Computed values

- tetragonal Nb<sub>2</sub>Sn intermetallic (space group I4/mmm): r²SCAN electrical resistivity at 300 K 23.0 μΩ cm